reaction Ru(acac)3* → Ru(CH3C(O)CHC(CH2)O)(acac)2* + H* on Ru(10-15) precovered with 5.9 CO per nm², 1.69 nm² cell, acac: acetylacetonate / harmonic transition-state theory on rev-vdW-DF2 (remark: this method missed its lab check on clean surfaces' barriers; any barrier to entering the layer is left out; may be too fast, as any rise to the separated fragments isn't counted) / common logarithm of the reaction probability per surface collision from the gas phase at 300 °C, layer blocking not included 0.0
bond-breaking step MoOCl3* → MoOCl2* + Cl* on chlorine-precovered molybdenum (110), 8.0 Cl nm⁻², cell cross-section 1.12 nm^2 / harmonic transition-state theory on RPBE//rev-vdW-DF2 (remark: the barrier may be too high, as the path starts above the reactants' lowest state; may be too fast, as any rise to the separated fragments isn't counted) / common logarithm of the reaction probability per surface collision from the gas phase at 300 °C, layer blocking not included -28.8
the reaction H2O2* → 2 OH* on Rh(111) precovered with 11.9 O per nm², 1.01 nm² cell / harmonic transition-state theory on RPBE//rev-vdW-DF2 (remark: any barrier to entering the layer is left out) / common logarithm of the reaction probability per surface collision from the gas phase at 300 °C, layer blocking not included -6.7
reaction Ir(EtCp)(chd)* → Ir(chd)* + (EtCp)* on Ir(111) precovered with 5.6 NH per nm², 1.61 nm² cell, chd: 1,3-cyclohexadiene / harmonic transition-state theory on rev-vdW-DF2 (remark: this method missed its lab check on clean surfaces' barriers; counts from the reactant's rearranged layer; the top may be too high, as its layer is in a higher form than the reactant's; the search may have missed a lower arrangement of the layer; the path may rise further; only an estimate, as no saddle converged; may be too fast, as any rise to the separated fragments isn't counted) / common logarithm of the reaction probability per surface collision from the gas phase at 300 °C, layer blocking not included -11.4